crystal  symmetry  theory  mean distance from the P site to its 3 nearest neighbours [Å]
AlPSe₃  C2/m  rVV10  2.374